First-principles data

Calculations on GaP3O9 (P-6c2) with G0W0 with the Bethe-Salpeter equation (from r²SCAN) yield a lowest G₀W₀-BSE excitation energy at Q = 0 of 7.85 eV and a theoretical exciton binding energy included in the optical gap of 1.22 eV.